Simulation summary

We ran r2SCAN+rVV10 on AcI2F (R3m) and found that its actinium 6d occupation number per atom is 1.4, its centre of gravity of the occupied Ac 6d states with respect to the top of the valence band is -3.16 eV, its actinium 5f occupation number per atom is 0.5, its centre of gravity of the occupied Ac 5f states with respect to the top of the valence band is -2.83 eV, its iodine 5p occupation number per atom is 5.2 and its centre of gravity of the occupied I 5p states with respect to the top of the valence band is -1.04 eV.